When Bi2TeSe (space group P3m1) is calculated with PBE0@PBE (remark: doubtful: the step to a band edge, which was taken from another method's bands, may not hold here), the theoretical E_gap is 0.86 eV.

When beta-trisilicon tetranitride (space group P6_3/m) (+2.4% biaxial strain parallel to (0001)) is calculated with PBE, the theoretical E_gap is 4.11 eV. When unstrained Si3N4 (amorphous) is measured, the band gap is 5.0 eV (stoichiometric).

We ran rev-vdW-DF2 on cubic BaTiO3 (space group Pm-3m) (+1% uniaxial strain along [110]) and found that its theoretical E_gap is 1.67 eV. Experiment gives unstrained BaTiO3 (Pm-3m) a band gap of 3.41 eV (thermal gap from high-temperature equilibrium conductivity (above 600 C), conductivity minimum vs PO2).

When ZrHfO4 (space group I-4m2) (-1.5% biaxial strain in the (001) plane) is calculated with GW (G₀W₀@PBE), the theoretical E_gap is 6.11 eV.